Computed values

Compound	Symmetry	Case	Functional	Remark	Result	expt.
Ca2 I1 K1 O6	No. 146	neutral Ca vacancy (site 1 of 2), calculated in a cell of 40 atoms	LAK	-	net magnetic moment of the simulation cell (spin only) 2 Bohr magnetons; largest local magnetic moment (spin contribution) 0.349 Bohr magnetons	-
ordered Ge0.2Si0.8	No. 119	As replacing Si (site 4 of 5), with 6.25% arsenic	GFN1-xTB (tight binding)	-	computed largest spacing between adjacent energy levels near the Fermi level 0.303 eV; computed E_LUMO − E_HOMO 0.000 eV	Ge0.2Si0.8 (alloy, amorphous): optical gap = 1.62 eV (film, hydrogenated (a-Si1-xGex:H), glow discharge)
CuSbS2	C2/c	(001) surface, 10.6 Å film	PBEsol	-	surface formation energy 0.16 J m-2	-
Hf4 S8 Te2 Zr1	-	neutral Zr-on-Hf antisite defect (5-fold site) in a sheet, calculated in a cell of 30 atoms	PBEsol	-	vacuum work function 5.10 eV	-
A15 Nb3In	-	Mn replacing In, site fraction 1/8	PET-OMat-S (machine-learned potential)	-	substitution energy E_sub -0.05 eV	-
Fe3 Pt4 Ti2	No. 12	-	HSE06	doubtful: it includes the strain energy of another functional's geometry	enthalpy of formation -0.72 eV per atom	-
Hf4 Mg1 N5	-	(001) slab, around 9 Å thick, {100} surface in the parent cubic setting, substitutional Cd on the outermost Mg sites	PBEsol	-	mean NN distance 2.186 angstrom; geometric thickness (center to center of the outermost atoms) 10.24 angstrom; nearest-neighbor distance between a substituted site and the rest of the film 3.011 angstrom	-
Ge2 Sn1	No. 63	(001)-oriented surface, d_slab = 3.4 Å, hydrogen termination	r²SCAN+SOC	-	VBM depth below vacuum 4.38 eV	-